DFT-r2SCAN predicts that a Ga-for-Zn substitution (next to 3 Pd) in Ba4PdCuZn2 in P-6m2 (1 in 8) has an a-axis length of 4.528 Å, a c-axis length of 17.19 Å, an average of the 3 shortest interatomic distances from the doping site of 2.598 Å and a volume change per atom of 0.285 %.